DFT results

Formula	Space group	Case	Method	Remark	Result
NbNi2Si2	I4/mmm	Cu substituting for Ni, 1 in 10	r²SCAN+rVV10	-	DOS within ~0.4 eV of EF 0.469 states/eV per atom
SiTe4Tl2Zn (100) surface	No. 121	thickness t = 16.7 Å	r²SCAN+SOC	doubtful: it includes the strain energy of another functional's geometry	surface energy σ 0.18 J m⁻²
FeRu2Ti3	No. 123	-	r²SCAN+rVV10	doubtful: the average over energy may be far from the value at the Fermi level itself, and can even change the other way	DOS within ~0.4 eV of EF 0.315 states/eV per atom
Al4AsGa4N7	No. 8	point defect V(N)^{×} (site 2 of 7), calculated in a cell of 32 atoms	HISS	-	DOS within ~0.4 eV of EF 0.058 states/eV per atom